DFT results

Within r2SCAN ΔSCF on r2SCAN+rVV10 geometries, a Si atom (in Cl4Si2; bonded to 3 Cl and Si) of reacted Si2Cl6 (split into Cl4Si2 (on O) and 2 × Cl (on Hf)) on HfO₂(1̄11) (monoclinic, hydroxylated, 2.3 terminal OH + 2.3 bridging OH + 2.3 H₂O per nm²) (areal coverage of 0.76 per square nanometer) (remark: not checked against measurements; other products may be lower) is found to have a Si 2p3/2 core-electron binding energy shift (ΔCEBE) relative to Si bound to 3 Cl and Si in an isolated Si₂Cl₆ molecule of -1.78 eV, an initial-state contribution to the Si 2p3/2 core-level shift relative to Si bonded to 3 Cl and Si in gas-phase Si₂Cl₆ of -0.75 eV and a Si 2p3/2 final-state shift vs. Si with 3 Cl and one Si as nearest neighbors in Si₂Cl₆ vapor of -1.03 eV.
Within HSE06 ΔSCF on r2SCAN+rVV10 geometries, a Si atom (in Cl5Si2; bonded to 3 Cl and Si) of the adsorbed product of the step O-H* + Si2Cl6 → O-Si(SiCl3)Cl2* + HCl (SiCl3 = trichlorosilyl) on GaAs(110) fully covered with Ga-OH and As-H groups (one OH per top Ga, one H per top As) (areal coverage of 0.74 per square nanometer) (remark: not checked against measurements; the surface is metastable, as it has a lower form; the product may have lower forms) is found to have a Si 2p3/2 core-electron binding energy shift (ΔCEBE) relative to Si bound to 3 Cl and Si in an isolated Si₂Cl₆ molecule of -1.23 eV.
Within HSE06 ΔSCF on r2SCAN+rVV10 geometries, a Si atom (in C3H9Si; bonded to 3 C, and to O of the surface) of reacted SiHMe3 (split into C3H9Si (on O) and H (on La)) on bare h-La₂O₃(0001) (areal coverage of 0.83 per square nanometer) (remark: not checked against measurements; other products may be lower; a little less sure, as it converged slowly) is found to have a core-level Si 2p3/2 binding-energy shift (relative to Si bonded to H and 3 C in gaseous SiHMe3) of -0.50 eV.
Within r2SCAN ΔSCF on r2SCAN+rVV10 geometries, a Si atom (in a molecule with no bond to the surface; bonded to 3 O and C) of intact adsorbed Si(nPr)(OMe)3 on α-cristobalite SiO2(101) with 4.9 single silanols per nm² (coverage 0.61 per nm²) (remark: not checked against measurements) is found to have a core-level Si 2p3/2 binding-energy shift (relative to Si bonded to 3 O and C in gaseous Si(nPr)(OMe)3) of 0.96 eV, an initial-state part of the Si 2p3/2 shift (relative to Si bonded to 3 O and C in gaseous Si(nPr)(OMe)3) of 1.62 eV and a final-state (screening) part of the Si 2p3/2 shift (relative to Si bonded to 3 O and C in gaseous Si(nPr)(OMe)3) of -0.66 eV.